Calculated properties

Within ωB97M-V//ωB97X-D3(BJ), gaseous SiH(CF3) (name: hydrido(trifluoromethyl)silicon) is found to have an E(cation, optimized) − E(cation, neutral geometry) of -0.51 eV and an E(anion//anion) − E(anion//neutral) of -0.11 eV.

gaseous Pb(OH) (name: hydroxolead) was studied in ωB97M-V//ωB97X-D3(BJ), where its E(cation, optimized) − E(cation, neutral geometry) equals -0.15 eV and its E(anion//anion) − E(anion//neutral) equals -0.09 eV.